DFT results

With a model fitted to full electron-phonon transport (PBEsol, on bands fitted to HSE06's), we obtain for the silver cadmium indium sulfide AgCd$_2$InS$_4$ [I$\bar{4}$2m, no. 121] a peak thermoelectric power factor for electron doping of 5 μW/(cm K²). Calculations on LaCdSbO [P4/nmm] with a model fitted to full electron-phonon transport (PBEsol, on bands fitted to HSE06's, with spin-orbit coupling) yield a peak thermoelectric power factor for electron doping of 7.6 μW/(cm K²).